First-principles data

formula & case & functional & remark & forward activation energy [eV] & ΔE = E_final − E_initial [eV] \\
\hline
SiO2 on Si(001) & Si dangling bond (backed by three Si, a centre of the Pb family) near the interface, 0.9 Å into the Si from interface 1, total charge -1, reaction: Si-H + H in a bond of the channel → bare Si + H2 & HISS & one path at one site in one model; the bonds that change differ from those named; the reactants have a lower arrangement; the same calculation in HSE06 missed its lab check & 0.54 & -0.11 \\